First-principles data

Ta diffusion in bulk Ir
functional: DFT (r2SCAN)
remark: this method missed its lab check
Em(Ta_Ir–V_Ir): 2.84 eV